Computed values

| Crystal | Symmetry | System | Method | Remark | Calculated band gap [eV] | expt. |
|---|---|---|---|---|---|---|
| Al4N3P | P-43m | +0.75% biaxial strain in the (001) plane | HSE06 | - | 0.6 | - |
| cubic HfFeIrTl | F-43m | - | HISS | doubtful | 0.9 | - |
| Cs5ClI4 | Immm | - | DD-RSH-CAM+SOC | - | 6.4 | - |
| rhombohedral GeS | R-3m | - | HSEsol+SOC | - | 0.4 | GeS (Pnma): band gap = 1.8 eV (300 K) |
| Mn2CoMoO6 | R3 | - | HSE06 | doubtful | 0.0 | - |
| cubic MnCoPtAl | F-43m | - | r2SCAN+rVV10 | - | 0.0 | - |
| monoclinic Sn₆S₃SeTe₂ | C2/m | - | PBEsol | - | 0.0 | - |
| chalcopyrite CuGaS₂ | - | - | MVS | - | 1.7 | band gap = 2.5 eV (chalcopyrite, 298 K, direct) |
| MgHgTe2 | P-4m2 | - | HISS | - | 1.7 | - |
| cubic TaIrCuAl | F-43m | - | LDA | doubtful: the gap is so narrow that the bands may be crossed or inverted | 0.0 | - |
| orthorhombic Nb₂Mo₄CuPt | Pmmm | - | rMS-RPBEl | - | 0.0 | - |
| trigonal CsNaPH | P3m1 | under 1 GPa pressure | QSGW | - | 3.1 | - |
| monoclinic SnGe₂SeTe₂ | Cm | - | HSE06 | - | 0.7 | - |
| In2GaBSb2As2 | Pmm2 | on the lattice of In2GaBSb2P2 | LAK | - | 0.0 | - |
| monoclinic Bi₃SbO₂Te₄ | Cm | at the lattice parameters of Bi₃SbO₂Se₄ | GW (G0W0@r2SCAN) | - | 0.9 | - |
| trigonal LaSnSbO₆ | P312 | - | DD-RSH-CAM | - | 6.7 | - |